Relaxed structures from a DFT study of an N dangling bond (backed by two Si and one Ga) near the interface of Si3N4 on the polar faces of Al0.25Ga0.75N

They can include metastable forms and reference structures, such as a clean host or a free molecule. Learned potentials proposed many of the starting structures, and made any amorphous part.

A reaction's end (Al20Ga55H23N146Si50), relaxed in r2SCAN:
294
Lattice="11.4786 0 0 -0.4415 11.4701 0 -0.3003 -0.2072 23.7841" pbc="T T T"
H 7.268 10.319 0.017
N 10.196 1.199 0.473
N 0.041 6.63 0.539
N 9.173 4.406 0.681
N 6.989 1.979 0.775
N 3.831 2.714 0.834
N 0.749 3.521 0.838
N 6.089 5.026 0.767
N 2.125 8.898 0.834
N 10.561 9.68 0.814
N 4.303 11.079 0.776
N 1.634 0.416 0.936
N 3.101 5.805 0.936
N 8.302 7.37 0.916
N 5.243 8.042 0.904
N 7.466 10.422 1.001
Ga 8.737 2.498 1.244
Ga 10.138 7.858 1.33
Al 9.248 10.966 1.311
Ga 6.536 0.279 1.423
Ga 3.357 0.893 1.436
Al 0.405 1.677 1.354
Ga 5.689 3.187 1.397
Ga 10.95 4.871 1.4
Ga 7.834 5.572 1.445
Al 4.762 6.269 1.447
Ga 1.792 7.049 1.371
Al 0.839 10.188 1.408
Ga 2.579 4.099 1.455
Ga 6.985 8.632 1.539
Ga 3.901 9.329 1.492
N 8.789 2.515 3.248
N 9.226 10.938 3.226
N 0.357 1.754 3.267
N 10.963 4.846 3.309
N 10.101 7.843 3.286
N 0.86 10.076 3.317
N 6.527 0.207 3.367
N 3.49 0.954 3.379
N 5.663 3.321 3.352
N 2.576 4.058 3.4
N 7.824 5.547 3.365
N 4.824 6.329 3.366
N 1.736 7.113 3.364
N 6.947 8.613 3.445
N 3.897 9.32 3.415
Ga 1.683 0.445 3.919
Ga 10.096 1.242 3.939
Ga 6.997 2.013 3.933
Al 3.042 5.831 3.922
Ga 10.546 9.65 3.926
Ga 3.903 2.753 3.984
Ga 0.804 3.518 3.963
Ga 9.2 4.286 3.95
Al 6.086 5.057 3.972
Ga -0.033 6.611 3.986
Ga 8.331 7.343 3.974
Al 5.216 8.078 4.012
Al 2.136 8.857 3.992
Ga 7.455 10.434 3.967
Ga 4.344 11.144 4.031
N 3 5.847 5.844
N 1.692 0.461 5.888
N 10.095 1.229 5.888
N 6.989 1.958 5.901
N 3.898 2.751 5.923
N 0.775 3.547 5.915
N 9.25 4.299 5.897
N 6.106 5.043 5.856
N -0.03 6.562 5.934
N 8.334 7.36 5.908
N 5.192 8.13 5.889
N 2.164 8.853 5.892
N 10.534 9.653 5.875
N 7.422 10.456 5.916
N 4.37 11.13 5.98
Al 6.548 0.213 6.533
Ga 8.762 2.498 6.517
Ga 5.671 3.259 6.535
Ga 2.574 4.054 6.513
Al 10.98 4.807 6.514
Ga 7.873 5.558 6.498
Ga 4.776 6.321 6.518
Al 1.721 7.096 6.488
Ga 10.111 7.875 6.528
Ga 6.978 8.645 6.506
Al 3.894 9.367 6.522
Ga 0.829 10.145 6.546
Ga 9.209 10.918 6.543
Ga 3.454 0.965 6.559
Ga 0.382 1.739 6.554
N 6.537 0.217 8.433
N 10.985 4.801 8.404
N 7.827 5.553 8.432
N 1.727 7.096 8.377
N 6.947 8.628 8.448
N 3.924 9.33 8.41
N 3.423 1.003 8.518
N 0.416 1.708 8.523
N 8.76 2.5 8.459
N 5.634 3.283 8.492
N 2.621 4.012 8.469
N 4.831 6.317 8.475
N 10.103 7.911 8.466
N 0.843 10.19 8.515
N 9.209 10.919 8.489
Ga 9.2 4.31 9.03
Ga -0.041 6.608 9.024
Ga 8.315 7.36 9.016
Al 5.225 8.093 9.03
Ga 10.088 1.231 9.125
Ga 6.982 1.996 9.1
Al 3.9 2.758 9.1
Ga 0.845 3.537 9.099
Al 6.109 5.032 9.053
Ga 3.025 5.817 9.087
Ga 2.155 8.858 9.104
Ga 7.429 10.412 9.096
Ga 4.311 11.137 9.067
Al 1.717 0.456 9.151
Ga 10.548 9.695 9.191
N 6.131 4.999 10.947
N -0.017 6.649 10.948
N 8.344 7.378 10.925
N 5.212 8.088 10.917
N 3.901 2.766 11
N 9.195 4.312 10.954
N 2.972 5.848 11.035
N 7.423 10.414 11.048
N 4.257 11.052 11.003
N 1.675 0.461 11.068
N 10.086 1.299 11.07
N 7.042 1.98 11.07
N 0.831 3.54 11.076
N 2.183 8.805 11.075
N 10.541 9.75 11.187
Ga 10.965 4.875 11.518
Ga 6.46 0.168 11.612
Al 0.374 1.766 11.58
Al 8.793 2.573 11.592
Ga 5.669 3.224 11.632
Ga 7.864 5.618 11.585
Ga 4.789 6.274 11.556
Ga 10.099 7.909 11.595
Ga 6.987 8.602 11.56
Al 3.931 9.271 11.605
Ga 3.461 0.967 11.71
Al 1.672 7.07 11.673
Ga 2.607 4.064 11.775
Ga 0.929 10.119 11.813
Ga 9.103 11.042 11.848
H 0.399 1.811 13.169
H 0.128 0.262 13.295
H 3.595 1.103 13.281
H -0.544 11.009 13.283
N 6.032 0.001 13.437
N 8.957 2.944 13.395
N 6.986 8.279 13.45
N 10.798 5.2 13.455
N 8.089 5.776 13.503
N 5.012 6.102 13.456
N 10.008 7.832 13.501
N 1.405 7.135 13.552
N 4.071 8.678 13.559
N 8.955 0.029 13.731
N 5.566 3.136 13.736
N 2.942 4.279 13.66
N 1.603 9.799 13.826
H 6.54 3.388 13.95
H -0.008 4.537 13.867
Si 9.148 4.557 13.943
H 4.273 9.619 13.943
Si 8.406 7.421 14.002
Si 5.501 7.609 14.042
Si -0.206 6.836 14.115
Si 4.55 4.65 14.21
H 0.44 2.694 14.28
Si 2.407 8.317 14.318
Si 6.971 11.18 14.436
Si 5.637 1.341 14.473
Si 8.848 1.642 14.504
N 0.548 3.388 15.039
H 9.853 10.418 15.045
Si 2.167 3.907 15.126
Si 0.958 10.577 15.114
N 7.263 1.38 15.159
N 1.512 0.775 15.403
N 9.194 4.324 15.613
N 10.695 10.619 15.588
N 3.353 2.74 15.716
N 8.482 7.887 15.713
N 4.653 0.469 15.787
N 10.095 1.814 15.76
N 5.702 7.645 15.758
N 6.585 10.181 15.771
N 4.7 4.835 15.945
N -0.382 6.793 15.875
Si 10.596 3.448 16.03
N 2.817 8.037 16.017
Si -0.083 0.85 16.18
Si 3.032 1.179 16.153
H 9.055 5.124 16.215
N 1.948 5.258 16.258
Si 7.037 8.603 16.287
Si 4.534 3.345 16.841
Si 9.805 7.575 16.756
Si 4.387 7.922 16.752
N 1.29 10.016 16.763
Si 5.278 10.864 16.767
H 6.425 2.073 16.922
Si 0.494 5.743 17.011
Si 3.443 5.397 17.058
Si -0.326 10.188 17.247
N 4.253 9.572 17.387
N 11.061 4.201 17.475
Si 2.527 9.151 17.458
N 5.698 2.372 17.583
H 6.807 6.042 17.692
N 2.588 1.357 17.795
N 10.296 8.912 17.816
N -0.134 0.316 17.881
N 9.393 6.434 17.95
N 6.856 0.122 18.032
N 4.061 6.7 17.959
N 7.085 8.77 18.007
N 3.491 4.008 18.06
H 2.101 0.599 18.245
N 0.599 6.742 18.449
H 8.761 2.124 18.463
Si 7.921 5.986 18.652
Si 7.367 10.361 18.737
Si 2.667 2.74 18.798
Si 10.055 3.882 18.913
Si 5.918 1.278 19.006
N 9.637 2.197 18.977
N 8.35 4.424 19.201
Si 10.563 6.505 19.234
N 2.103 8.846 19.191
Si 10.352 0.685 19.302
N 8.976 10.67 19.368
Si 10.094 9.288 19.525
Si 6.499 8.126 19.572
Si 4.274 6.276 19.681
N 4.974 -0.061 19.808
N 1.288 3.026 19.824
Si 1.601 7.263 19.799
N 10.922 4.972 19.94
N 3.797 2.307 19.991
N 5.423 4.902 20.023
N 2.562 5.858 20.133
N 7.493 6.861 20.103
N 4.892 7.925 20.129
N 6.393 2.474 20.233
N 9.896 7.761 20.185
N 6.638 9.754 20.175
Si 7.106 4.04 20.299
N 2.138 0.315 20.366
Si 1.719 10.059 20.443
Si 1.119 4.651 20.475
N -0.032 9.888 20.454
Si 4.889 3.37 20.615
Si 3.773 0.743 20.654
Si 4.78 9.738 20.659
Si 1.126 1.597 20.912
N 10.985 0.934 21.003
H -0.386 10.707 20.968
Si 8.686 7.366 21.332
N 0.704 7.367 21.42
H 0.161 8.229 21.382
N 3.136 9.875 21.533
Si 7.257 10.094 21.775
N 8.365 0.283 22.014
N 7.346 4.318 22.037
N 0.771 4.828 22.187
N 9.542 6.026 22.221
N 8.206 8.747 22.175
H 7.56 0.83 22.346
N 4.069 0.941 22.332
N 4.506 3.648 22.271
N 5.528 10.149 22.262
Si 9.802 1.256 22.386
N 1.665 2.296 22.397
N 10.105 3.034 22.379
H 5.474 6.141 22.394
Si -0.165 6.24 22.508
Si 8.954 4.401 22.693
Si 5.763 4.75 22.799
Si 4.048 10.828 22.814
Si 3.422 2.413 22.9
Si 0.368 3.349 22.901
H 1.901 8.671 23.597
H 10.208 9.449 23.574
H 7.944 7.319 23.689
H 4.971 7.893 23.667

A reaction's end (Al20Ga55H23N146Si50), relaxed in r2SCAN:
294
Lattice="11.4786 0 0 -0.4415 11.4701 0 -0.3003 -0.2072 23.7841" pbc="T T T"
H 7.269 10.323 0.017
N 10.195 1.201 0.475
N 0.039 6.631 0.539
N 9.171 4.407 0.68
N 6.988 1.982 0.777
N 3.83 2.716 0.832
N 0.747 3.522 0.837
N 6.087 5.028 0.763
N 2.124 8.9 0.831
N 10.56 9.682 0.813
N 4.302 11.082 0.776
N 1.634 0.418 0.939
N 3.1 5.807 0.939
N 8.301 7.372 0.914
N 5.242 8.044 0.902
N 7.466 10.425 1.002
Ga 8.739 2.498 1.24
Ga 10.137 7.859 1.324
Al 9.248 10.969 1.308
Ga 6.534 0.28 1.42
Ga 3.357 0.895 1.433
Al 0.403 1.679 1.351
Ga 5.687 3.19 1.392
Ga 10.949 4.873 1.396
Ga 7.832 5.573 1.44
Al 4.762 6.271 1.442
Ga 1.79 7.051 1.366
Al 0.838 10.189 1.404
Ga 2.577 4.099 1.451
Ga 6.984 8.634 1.535
Ga 3.9 9.332 1.488
N 8.789 2.516 3.247
N 9.227 10.939 3.226
N 0.357 1.756 3.266
N 10.964 4.847 3.307
N 10.102 7.845 3.284
N 0.86 10.078 3.316
N 6.527 0.209 3.367
N 3.49 0.956 3.378
N 5.662 3.323 3.35
N 2.576 4.059 3.398
N 7.824 5.549 3.362
N 4.825 6.331 3.364
N 1.736 7.115 3.362
N 6.947 8.616 3.443
N 3.897 9.322 3.413
Ga 1.684 0.447 3.913
Ga 10.097 1.244 3.936
Ga 6.997 2.016 3.927
Ga 9.2 4.288 3.944
Al 3.042 5.833 3.915
Ga 10.547 9.651 3.922
Ga 3.903 2.755 3.98
Ga 0.804 3.52 3.959
Al 6.086 5.059 3.967
Ga -0.032 6.612 3.981
Ga 8.331 7.345 3.968
Al 5.216 8.08 4.007
Al 2.137 8.858 3.988
Ga 7.455 10.436 3.962
Ga 4.343 11.145 4.028
N 3.001 5.849 5.84
N 1.694 0.463 5.886
N 10.098 1.231 5.888
N 6.989 1.96 5.898
N 3.898 2.752 5.921
N 0.776 3.548 5.914
N 9.251 4.302 5.893
N 6.107 5.045 5.853
N -0.029 6.562 5.93
N 8.335 7.361 5.904
N 5.192 8.133 5.886
N 2.166 8.855 5.89
N 10.536 9.654 5.874
N 7.423 10.458 5.915
N 4.37 11.132 5.979
Al 6.548 0.216 6.526
Ga 8.763 2.502 6.509
Ga 5.671 3.262 6.529
Ga 2.575 4.056 6.509
Al 10.981 4.808 6.509
Ga 7.874 5.559 6.491
Ga 4.776 6.323 6.512
Al 1.722 7.099 6.484
Ga 10.113 7.874 6.52
Ga 6.978 8.646 6.498
Al 3.895 9.368 6.518
Ga 0.833 10.147 6.541
Ga 9.212 10.919 6.536
Ga 3.455 0.967 6.556
Ga 0.386 1.74 6.551
N 6.538 0.219 8.43
N 10.988 4.801 8.401
N 7.829 5.554 8.427
N 1.729 7.1 8.374
N 6.948 8.628 8.442
N 3.925 9.332 8.408
N 3.425 1.005 8.52
N 0.422 1.708 8.525
N 8.761 2.504 8.453
N 5.635 3.286 8.488
N 2.623 4.015 8.466
N 4.832 6.32 8.471
N 10.105 7.908 8.458
N 0.85 10.194 8.513
N 9.214 10.919 8.488
Ga 9.202 4.315 9.026
Al 6.11 5.035 9.047
Ga -0.037 6.608 9.019
Ga 8.316 7.36 9.009
Al 5.225 8.095 9.027
Ga 10.092 1.239 9.106
Ga 6.983 2 9.091
Al 3.901 2.762 9.096
Ga 0.849 3.54 9.096
Ga 3.026 5.821 9.084
Ga 2.157 8.86 9.107
Ga 7.428 10.41 9.077
Ga 4.311 11.137 9.062
Al 1.722 0.456 9.16
Ga 10.561 9.686 9.171
N 6.132 5.004 10.941
N -0.013 6.649 10.942
N 8.343 7.38 10.918
N 5.214 8.093 10.914
N 3.903 2.771 10.997
N 9.198 4.313 10.951
N 2.973 5.852 11.032
N 7.43 10.414 11.041
N 4.263 11.053 11.003
N 1.687 0.464 11.088
N 10.085 1.302 11.062
N 7.043 1.982 11.063
N 0.833 3.541 11.074
N 2.185 8.809 11.077
N 10.558 9.739 11.169
Ga 10.969 4.878 11.519
Ga 6.464 0.17 11.592
Al 0.379 1.772 11.585
Al 8.79 2.58 11.584
Ga 5.672 3.233 11.629
Ga 7.863 5.622 11.583
Ga 4.789 6.278 11.555
Ga 10.099 7.899 11.593
Ga 6.986 8.597 11.562
Al 3.932 9.271 11.61
Ga 3.477 0.975 11.705
Al 1.673 7.074 11.675
Ga 9.138 11.02 11.73
Ga 2.608 4.071 11.775
Ga 0.944 10.116 11.855
H 0.355 1.812 13.17
H 0.067 0.265 13.252
H 3.724 1.134 13.288
H -0.57 11.001 13.257
N 6.072 0.011 13.42
N 8.93 2.943 13.392
N 10.793 5.199 13.45
N 6.98 8.283 13.449
N 8.079 5.775 13.499
N 5.007 6.11 13.453
N 1.397 7.144 13.548
N 9.996 7.824 13.49
N 4.06 8.689 13.559
N 5.563 3.146 13.72
N 2.941 4.28 13.656
N 8.984 0 13.816
N 1.579 9.816 13.836
H 6.535 3.391 13.944
H -0.016 4.536 13.873
Si 9.146 4.565 13.937
Si 8.399 7.421 14.007
Si 5.49 7.618 14.044
H 4.259 9.624 13.955
Si -0.212 6.842 14.116
Si 4.546 4.658 14.208
H 0.438 2.69 14.289
Si 2.387 8.335 14.324
Si 5.572 1.345 14.443
H 9.263 10.962 14.374
Si 6.927 11.191 14.491
Si 8.812 1.724 14.578
N 0.544 3.404 15.027
Si 2.165 3.906 15.124
Si 0.886 10.583 15.131
N 7.228 1.393 15.15
N 1.497 0.796 15.373
N 9.196 4.319 15.606
N 10.658 10.622 15.579
N 3.357 2.733 15.703
N 8.466 7.867 15.715
N 4.636 0.456 15.771
N 10.085 1.83 15.769
N 5.689 7.651 15.757
N 6.57 10.177 15.79
N 4.699 4.831 15.942
N -0.387 6.794 15.871
Si 10.608 3.454 16.037
N 2.808 8.04 16.015
Si 3 1.173 16.139
Si -0.122 0.792 16.154
H 9.035 5.112 16.212
N 1.947 5.259 16.253
Si 7.032 8.592 16.297
Si 4.527 3.338 16.836
Si 9.804 7.59 16.756
Si 4.372 7.923 16.753
N 1.29 10.027 16.775
Si 5.254 10.862 16.782
H 6.412 2.06 16.921
Si 0.494 5.75 17.01
Si 3.441 5.393 17.057
Si -0.359 10.195 17.19
N 4.244 9.568 17.398
N 11.063 4.208 17.478
Si 2.511 9.157 17.465
N 5.686 2.361 17.58
H 6.807 6.045 17.693
N 2.578 1.353 17.788
N 10.304 8.908 17.818
N -0.148 0.318 17.885
N 9.394 6.436 17.945
N 6.847 0.12 18.034
N 4.058 6.697 17.958
N 7.081 8.767 18.011
N 3.486 4.001 18.054
H 2.029 0.615 18.201
N 0.603 6.741 18.449
H 8.73 2.138 18.529
Si 7.923 5.991 18.65
Si 7.366 10.359 18.74
Si 2.66 2.732 18.793
Si 10.055 3.884 18.915
Si 5.91 1.276 19.009
N 9.633 2.204 18.992
N 8.348 4.427 19.198
Si 10.562 6.51 19.23
N 2.104 8.843 19.201
Si 10.352 0.683 19.292
N 8.97 10.668 19.373
Si 10.103 9.291 19.515
Si 6.496 8.124 19.575
Si 4.27 6.276 19.68
N 4.971 -0.064 19.812
N 1.286 3.024 19.825
Si 1.601 7.263 19.802
N 10.921 4.977 19.94
N 3.799 2.303 19.982
N 5.42 4.902 20.021
N 2.561 5.856 20.134
N 7.493 6.86 20.104
N 4.889 7.922 20.131
N 6.392 2.476 20.23
N 9.897 7.764 20.184
N 6.632 9.753 20.177
Si 7.103 4.045 20.295
N 2.135 0.316 20.367
Si 1.713 10.06 20.444
Si 1.118 4.651 20.472
N -0.034 9.885 20.468
Si 4.886 3.37 20.61
Si 3.767 0.742 20.652
Si 4.776 9.736 20.661
Si 1.121 1.594 20.912
N 10.982 0.932 21.008
H -0.39 10.702 20.981
Si 8.688 7.369 21.329
N 0.704 7.366 21.423
H 0.165 8.232 21.385
N 3.133 9.876 21.537
Si 7.256 10.093 21.775
N 8.362 0.282 22.019
N 7.343 4.32 22.035
N 0.77 4.827 22.186
N 9.541 6.027 22.222
N 8.2 8.745 22.18
N 4.067 0.943 22.331
N 4.502 3.649 22.268
N 5.526 10.148 22.265
H 7.558 0.826 22.356
Si 9.801 1.256 22.378
N 1.663 2.295 22.397
N 10.102 3.035 22.38
H 5.468 6.143 22.392
Si -0.167 6.24 22.503
Si 8.953 4.403 22.689
Si 5.76 4.752 22.794
Si 4.046 10.829 22.811
Si 3.418 2.414 22.896
Si 0.365 3.349 22.898
H 1.901 8.673 23.594
H 10.207 9.452 23.572
H 7.943 7.325 23.687
H 4.971 7.896 23.665

A reaction's end (Al20Ga55H23N146Si50), relaxed in r2SCAN:
294
Lattice="11.4786 0 0 -0.4415 11.4701 0 -0.3003 -0.2072 23.7841" pbc="T T T"
H 7.269 10.323 0.016
N 10.194 1.201 0.475
N 0.039 6.631 0.538
N 9.171 4.407 0.679
N 6.988 1.981 0.777
N 3.83 2.716 0.832
N 0.747 3.522 0.837
N 6.087 5.028 0.763
N 2.124 8.9 0.831
N 10.56 9.682 0.813
N 4.302 11.082 0.776
N 1.634 0.418 0.939
N 3.1 5.807 0.938
N 8.301 7.372 0.914
N 5.241 8.044 0.901
N 7.466 10.425 1.001
Ga 8.739 2.498 1.239
Ga 10.137 7.859 1.324
Al 9.247 10.969 1.308
Ga 6.534 0.28 1.42
Ga 3.357 0.895 1.433
Al 0.403 1.679 1.351
Ga 5.686 3.19 1.392
Ga 10.948 4.873 1.396
Ga 7.832 5.573 1.44
Al 4.762 6.271 1.442
Ga 1.79 7.051 1.365
Al 0.838 10.189 1.404
Ga 2.577 4.099 1.451
Ga 6.984 8.634 1.535
Ga 3.9 9.331 1.488
N 8.789 2.516 3.247
N 9.227 10.939 3.225
N 0.357 1.756 3.266
N 10.963 4.847 3.307
N 10.101 7.845 3.284
N 0.86 10.078 3.316
N 6.526 0.209 3.366
N 3.49 0.956 3.378
N 5.662 3.323 3.35
N 2.575 4.059 3.398
N 7.823 5.549 3.362
N 4.824 6.331 3.364
N 1.736 7.115 3.362
N 6.947 8.616 3.443
N 3.896 9.322 3.413
Ga 1.683 0.447 3.913
Ga 10.096 1.243 3.936
Ga 6.997 2.016 3.927
Ga 9.2 4.288 3.944
Al 3.042 5.833 3.915
Ga 10.546 9.651 3.922
Ga 3.903 2.755 3.98
Ga 0.804 3.52 3.959
Al 6.086 5.059 3.967
Ga -0.033 6.612 3.981
Ga 8.331 7.344 3.968
Al 5.215 8.08 4.007
Al 2.137 8.858 3.988
Ga 7.455 10.436 3.962
Ga 4.343 11.145 4.027
N 3.001 5.849 5.84
N 1.694 0.463 5.885
N 10.098 1.23 5.888
N 6.989 1.96 5.898
N 3.898 2.752 5.921
N 0.776 3.548 5.914
N 9.251 4.301 5.893
N 6.106 5.045 5.852
N -0.029 6.562 5.93
N 8.335 7.361 5.903
N 5.192 8.133 5.886
N 2.166 8.855 5.889
N 10.536 9.654 5.874
N 7.423 10.458 5.915
N 4.37 11.131 5.979
Al 6.548 0.215 6.526
Ga 8.762 2.501 6.509
Ga 5.671 3.261 6.529
Ga 2.575 4.056 6.508
Al 10.981 4.807 6.508
Ga 7.873 5.559 6.491
Ga 4.776 6.323 6.512
Al 1.722 7.098 6.483
Ga 10.113 7.874 6.519
Ga 6.978 8.645 6.498
Al 3.894 9.368 6.518
Ga 0.833 10.147 6.541
Ga 9.211 10.919 6.536
Ga 3.455 0.967 6.556
Ga 0.386 1.74 6.55
N 6.538 0.218 8.43
N 10.987 4.801 8.4
N 7.828 5.554 8.427
N 1.728 7.099 8.373
N 6.947 8.628 8.442
N 3.925 9.332 8.408
N 3.425 1.005 8.519
N 0.421 1.708 8.524
N 8.761 2.503 8.453
N 5.635 3.286 8.487
N 2.623 4.015 8.466
N 4.832 6.32 8.471
N 10.105 7.908 8.458
N 0.85 10.194 8.513
N 9.213 10.919 8.488
Ga 9.201 4.314 9.025
Al 6.11 5.035 9.047
Ga -0.037 6.607 9.018
Ga 8.316 7.36 9.009
Al 5.225 8.094 9.026
Ga 10.092 1.238 9.106
Ga 6.983 2 9.09
Al 3.901 2.761 9.096
Ga 0.848 3.54 9.096
Ga 3.026 5.821 9.084
Ga 2.157 8.86 9.107
Ga 7.428 10.41 9.077
Ga 4.311 11.137 9.062
Al 1.722 0.456 9.159
Ga 10.56 9.686 9.171
N 6.131 5.004 10.941
N -0.014 6.649 10.941
N 8.343 7.38 10.918
N 5.214 8.092 10.913
N 3.903 2.77 10.996
N 9.197 4.313 10.95
N 2.972 5.851 11.031
N 7.429 10.414 11.041
N 4.262 11.053 11.002
N 1.686 0.463 11.087
N 10.085 1.302 11.062
N 7.043 1.982 11.062
N 0.833 3.541 11.073
N 2.184 8.809 11.076
N 10.558 9.739 11.169
Ga 10.969 4.878 11.518
Ga 6.464 0.171 11.592
Al 0.379 1.772 11.584
Al 8.789 2.58 11.584
Ga 5.671 3.233 11.629
Ga 7.863 5.621 11.583
Ga 4.789 6.278 11.554
Ga 10.099 7.899 11.592
Ga 6.986 8.597 11.562
Al 3.932 9.271 11.609
Ga 3.476 0.975 11.705
Al 1.672 7.074 11.675
Ga 9.138 11.02 11.73
Ga 2.607 4.071 11.774
Ga 0.944 10.116 11.854
H 0.357 1.813 13.169
H 0.068 0.263 13.254
H 3.718 1.133 13.287
H -0.571 10.999 13.256
N 6.071 0.012 13.42
N 8.93 2.943 13.392
N 10.793 5.199 13.449
N 6.98 8.283 13.449
N 8.078 5.775 13.498
N 5.006 6.11 13.452
N 1.397 7.144 13.548
N 9.996 7.823 13.49
N 4.06 8.689 13.558
N 5.562 3.146 13.72
N 2.941 4.28 13.655
N 8.984 0 13.816
N 1.578 9.816 13.835
H 6.535 3.392 13.944
H -0.016 4.537 13.873
Si 9.146 4.565 13.936
Si 8.398 7.421 14.006
Si 5.49 7.617 14.044
H 4.258 9.624 13.954
Si -0.213 6.842 14.116
Si 4.546 4.658 14.208
H 0.439 2.689 14.289
Si 2.386 8.335 14.323
Si 5.573 1.346 14.444
H 9.262 10.961 14.374
Si 6.927 11.191 14.491
Si 8.812 1.724 14.578
N 0.544 3.403 15.027
Si 2.165 3.906 15.123
Si 0.886 10.583 15.13
N 7.228 1.393 15.151
N 1.497 0.796 15.372
N 9.196 4.319 15.605
N 10.657 10.623 15.579
N 3.357 2.733 15.703
N 8.466 7.867 15.714
N 4.636 0.456 15.771
N 10.084 1.83 15.769
N 5.689 7.651 15.757
N 6.569 10.177 15.79
N 4.699 4.831 15.942
N -0.387 6.794 15.87
Si 10.608 3.454 16.036
N 2.807 8.04 16.014
Si 2.999 1.173 16.139
Si -0.122 0.793 16.154
H 9.035 5.112 16.211
N 1.947 5.259 16.253
Si 7.032 8.592 16.296
Si 4.527 3.338 16.836
Si 9.804 7.59 16.755
Si 4.372 7.923 16.752
N 1.29 10.027 16.774
Si 5.254 10.862 16.782
H 6.412 2.061 16.922
Si 0.494 5.75 17.009
Si 3.44 5.393 17.057
Si -0.36 10.195 17.189
N 4.244 9.568 17.397
N 11.062 4.208 17.477
Si 2.511 9.157 17.464
N 5.686 2.362 17.58
H 6.806 6.045 17.692
N 2.578 1.353 17.788
N 10.304 8.908 17.818
N -0.148 0.318 17.885
N 9.393 6.436 17.944
N 6.847 0.119 18.034
N 4.057 6.697 17.957
N 7.081 8.767 18.011
N 3.485 4.001 18.053
H 2.027 0.615 18.2
N 0.602 6.741 18.448
H 8.728 2.138 18.532
Si 7.923 5.991 18.649
Si 7.365 10.359 18.739
Si 2.659 2.732 18.792
Si 10.054 3.884 18.915
Si 5.909 1.276 19.009
N 9.632 2.204 18.992
N 8.348 4.427 19.198
Si 10.561 6.51 19.229
N 2.104 8.843 19.201
Si 10.351 0.683 19.292
N 8.97 10.668 19.373
Si 10.102 9.291 19.515
Si 6.495 8.124 19.575
Si 4.27 6.276 19.68
N 4.971 -0.064 19.812
N 1.286 3.024 19.825
Si 1.601 7.263 19.801
N 10.921 4.977 19.94
N 3.798 2.303 19.982
N 5.42 4.902 20.02
N 2.561 5.855 20.134
N 7.492 6.86 20.104
N 4.888 7.922 20.131
N 6.391 2.476 20.23
N 9.896 7.764 20.184
N 6.632 9.753 20.176
Si 7.103 4.044 20.295
N 2.134 0.315 20.368
Si 1.712 10.06 20.443
Si 1.117 4.651 20.472
N -0.034 9.884 20.468
Si 4.886 3.37 20.61
Si 3.767 0.742 20.652
Si 4.776 9.735 20.661
Si 1.12 1.594 20.911
N 10.981 0.932 21.008
H -0.391 10.701 20.981
Si 8.687 7.369 21.328
N 0.703 7.366 21.422
H 0.164 8.231 21.382
N 3.133 9.876 21.537
Si 7.255 10.093 21.774
N 8.362 0.282 22.019
N 7.343 4.32 22.034
N 0.77 4.827 22.186
N 9.54 6.026 22.222
N 8.2 8.744 22.179
N 4.067 0.943 22.331
N 4.502 3.648 22.267
N 5.526 10.148 22.265
H 7.558 0.826 22.356
Si 9.801 1.256 22.378
N 1.662 2.295 22.397
N 10.102 3.035 22.38
H 5.467 6.142 22.392
Si -0.168 6.24 22.502
Si 8.952 4.403 22.689
Si 5.759 4.752 22.794
Si 4.045 10.829 22.811
Si 3.418 2.414 22.896
Si 0.365 3.349 22.898
H 1.9 8.673 23.594
H 10.207 9.452 23.572
H 7.942 7.325 23.687
H 4.971 7.897 23.665
